{"formula": "Mg2ZnTeS2", "sg": "Cmc21", "xc": "HSE06", "volume [Å^3/atom]": 24.8}
{"formula": "Lu4Zr3O12", "sg": "P-1", "xc": "r2SCAN", "theoretical density [g/cm3]": 7.95, "E_hull (compound itself excluded from the hull) [meV/atom]": -20, "cohesive energy (E_coh) [eV atom⁻¹]": 7.39}
{"formula": "Y4HfN5", "sg": "I4/m", "case": "S interstitial", "xc": "r2SCAN", "change in total magnetization of the cell upon insertion of one S atom [μB]": 0.00}
{"formula": "ordered Sn0.25Ge0.5Si0.25 (111) surface", "sg": "I-42d", "xc": "PBEsol", "remark": "may be polar", "surface formation energy [J/m^2]": 1.04}
{"formula": "Mn5Al8", "sg": "I-43m", "xc": "r2SCAN", "theoretical density [g/cm3]": 4.41, "E_hull (compound itself excluded from the hull) [meV/atom]": 11, "cohesive energy (E_coh) [eV atom⁻¹]": 3.73, "electronic DOS g(EF) [per eV per atom]": 0.35}
{"formula": "Pd3Al2", "sg": "I4/mmm", "xc": "r2SCAN", "calculated energy band gap [eV]": 0.00}
{"formula": "Ga2BiP", "sg": "I-42d", "case": "F interstitial", "xc": "r2SCAN+rVV10", "remark": "may include the filling of a band", "E_bind (single F interstitial) [eV]": 2.42}
{"formula": "AuBe5-type HfNi5", "xc": "r2SCAN", "volume [Å^3/atom]": 12.0}
{"formula": "Sr2Sc2O5", "sg": "Pbam", "xc": "r2SCAN", "splitting between the lowest and next conduction bands at the conduction band minimum [eV]": 0.63, "minimum energy spacing between the highest and second-highest valence bands near the band edge [eV]": 0.00, "lowest hole effective mass in any crystal direction [m0]": 1.56, "mh* along the heaviest direction [m0]": 13.24, "splitting between the spin-up and spin-down valence band maxima [eV]": 0.00, "separation ΔE between the top valence band and the next lower band at the hole band edge [eV]": 0.04}
{"formula": "CuAlOS", "sg": "P4/nmm", "case": "neutral Cu vacancy, Cu-rich", "xc": "r2SCAN", "formation energy E_f [eV]": -0.44}
{"formula": "HfFeAl5", "sg": "P4/mmm", "xc": "r2SCAN", "signed spin polarisation of the current (majority +, minority −) [%]": 0.00, "smallest unscreened plasma frequency for any polarisation direction [eV]": 3.05, "maximum plasma frequency over all directions [eV]": 3.89, "electron mean free path–resistivity product λρ_0 [10⁻¹⁶ Ω m²]": 17.4, "best-axis resistivity scaling figure of merit ρ0 × λ [10⁻¹⁶ Ω m²]": 15.3, "ρ0λ along the worst transport axis [10⁻¹⁶ Ω m²]": 23.7}
{"formula": "Pd2F5", "sg": "P-1", "xc": "r2SCAN", "ΔHf [eV atom⁻¹]": -1.41}
{"formula": "Cs2PbO3", "sg": "Cmcm", "xc": "r2SCAN", "modulus of rigidity (G) [GPa]": 13, "modulus of elasticity [GPa]": 34}
{"formula": "Nb5Si3 (114) surface", "sg": "I4/mcm", "xc": "PBEsol", "surface formation energy [J/m^2]": 2.69}
{"formula": "La2Zn6Si3", "sg": "P-62m", "xc": "r2SCAN", "modulus of rigidity (G) [GPa]": 62, "modulus of elasticity [GPa]": 151}
{"formula": "Pd5PbSb", "sg": "P4/mmm", "xc": "r2SCAN", "theoretical density [g/cm3]": 11.44, "E_hull (compound itself excluded from the hull) [meV/atom]": 22, "cohesive energy (E_coh) [eV atom⁻¹]": 4.06, "electronic DOS g(EF) [per eV per atom]": 0.39}
{"formula": "Cu24P8OSe16S15", "sg": "P1", "xc": "r2SCANh", "volume [Å^3/atom]": 18.7}
{"formula": "ScZrN2 (10-10) surface", "sg": "P6_3/mmc", "xc": "r2SCAN", "vacuum work function [eV]": 3.29}
{"formula": "Ba7YW8O32", "sg": "C2", "xc": "B3LYP", "volume [Å^3/atom]": 16.8}
{"formula": "Nd2W3O12", "sg": "C2/c", "xc": "r2SCAN", "hole polaron level above the VBM [eV]": 2.63, "hole self-trapping energy [eV]": 0.887}
{"formula": "Pb5O4(SO4)", "sg": "P21/c", "xc": "HSE06", "ΔHf [eV atom⁻¹]": -1.26, "experiment": "formation enthalpy -1814 kJ/mol"}
{"formula": "omega-WB2 (20-23) surface", "xc": "PBEsol", "surface formation energy [J/m^2]": 2.82}
{"formula": "L12 ScRh3 (111) surface", "xc": "r2SCAN+rVV10", "surface formation energy [J/m^2]": 2.32}
{"formula": "UZrC2", "sg": "R-3m", "case": "(10-14) surface", "xc": "PBEsol", "surface formation energy [J/m^2]": 1.75}